With PBEsol on rescaled r2SCAN geometries, we obtain for cleavage through a sheet of W on Cu sites in the (111) plane of Cu [Fm-3m] (4.52 W per nm² or 1 per 4 primitive cells of the plane, neutral cell, cut between atomic planes 2.06 Å apart) (remark: not checked against measurements; may be of another magnetic state) a relaxed work of separation W_sep (both surfaces combined) of 3.59 J m-2.